Simulation summary

According to DFT-r2SCAN, Th impurity at the Σ7 (321)[-111] symmetric tilt grain boundary of face-centered cubic Ir (solute at the most compressed Ir site of the GB, 1 atom per 0.83 nm²) (remark: this method missed its lab check) has a segregation energy from a substitutional site in bulk Ir (negative if bound) of -0.01 eV.